Simulation summary

We ran r²SCAN+rVV10 on YSr₄Se₅ in I4/m and found that its electrons per atom (filled shells, Y 4d) is 2.0, its electrons per atom (filled shells, Se 4p) is 5.2 and its band centre from the Fermi level (filled shells, Se 4p) is -4.31 eV.

We ran HSE06 on Rb₄O₆ in Fdd2 and found that its computed gap of one spin is 4.83 eV.

When TiTcRhSn in F-43m is calculated with r2SCAN, the states at the Fermi level is 0.027 per eV per atom.

We ran r2SCAN on PbCaSiO₅ in C2/c and found that its electrons per atom (filled shells, Pb 6s) is 0.9, its band centre from the valence band top (filled shells, Pb 6s) is -7.12 eV, its electrons per atom (filled shells, Pb 6p) is 0.9, its band centre from the valence band top (filled shells, Pb 6p) is -3.67 eV, its electrons per atom (filled shells, Si 3p) is 0.9 and its band centre from the valence band top (filled shells, Si 3p) is -3.53 eV.

We ran HSE06 on C₁₇H₁₃BrN₄O₂ in P-1 and found that its computed least direct gap is 3.35 eV and its computed band gap with spin-orbit coupling is 3.35 eV.

We ran r²SCAN+rVV10 on CH₆MnN₁₀ in P2₁/c and found that its electron mass (at 5° from c) is 1.7 m_e, its electron mass (at 5° from the normal to the bc plane) is 2.8 m_e and its electron mass (along b) is 4.3 m_e.

When ordered LaNi₂Sb₁.₅As₀.₅ in P-4m2 is calculated with r2SCAN, the unscreened plasma energy of free electrons is 3.56 eV, the least unscreened plasma energy over polarisations is 2.60 eV, the lowest plasmon is 15.18 eV, the sunlight absorbed by an opaque piece is 47 %, the daylight through a 10 nm film is 29 % and the width of hyperbolic range is 0.00 eV.

When Zn₅PdIr in P4/mmm is calculated with r2SCAN, the permittivity at 633 nm (ε1) is -9.1 and the permittivity at 633 nm (ε2) is 12.

When Eu2Ir2GeC in Immm is calculated with r2SCAN, the computed band gap with spin-orbit coupling is 0.00 eV.

We ran r²SCAN+rVV10 on ZnNiCaSr in R3m and found that its field gradient's asymmetry (Ni) is 0.00, its quadrupole coupling size (Ni) is 8.60 MHz, its highest NQR line (Ni) is 4.30 MHz, its field gradient Vzz (Zn) is 6.43 ×10²¹ V/m², its field gradient's asymmetry (Zn) is 0.00 and its quadrupole coupling size (Zn) is 19.0 MHz.

We ran r2SCAN on Ga₅AuLa in P4/mmm and found that its mean Bader charge (La) is 1.29 e, its mean Bader charge (Au) is -1.17 e and its mean Bader charge (Ga) is -0.02 e.

We ran r²SCAN+U on HfNpSrO₆ in P-31c and found that its formation energy is -3.36 eV per atom.